Computed values

Hf2ZrO6 [Pca21], (100) surface, against: InP by band alignment (HSE06, as a correction to r²SCAN) -> HSE06 CBO vs. InP 1.27 eV, HSE06 VBO for holes coming from InP 3.15 eV, HSE06 barrier min(Φe, Φh) for injection from InP at the most stable surface 1.27 eV
TlSc23Se24S24 [P1] by DFT-r2SCAN -> net magnetic moment μ 0.0 μ_B/atom
trigonal NiPd4Cu(01-12) surface [P-3m1] by DFT-r2SCAN -> electron work function 5.0 eV
tetragonal CsLiCdGeP4 [I-4] by r²SCAN+rVV10 -> net magnetic moment μ 0.0 μ_B/atom
monoclinic Ga(OH)2F [P21/c] by DFT-HSE06 -> computed bandgap energy 6.1 eV
trigonal Ni2CuB2 [P-3m1] by DFT-r2SCAN -> net magnetic moment μ 0.0 μ_B/atom
hexagonal LuBeAl20B41 [P-6] by DFT-r2SCAN -> net magnetic moment μ 0.0 μ_B/atom
tetragonal NbCo4Zn4 [I4/mmm] by DFT-r2SCAN -> net magnetic moment μ 0.0 μ_B/atom